Crystal	Space group	Case	Functional	Cell volume per atom [Å³ per atom]
orthorhombic Ga6AsP5	C222, No. 21	+1.6% uniaxial strain along [010]	r²SCAN	20.8
trigonal Co2BiF9	P321, No. 150	-	PET-OMat-S (machine-learned potential)	15.0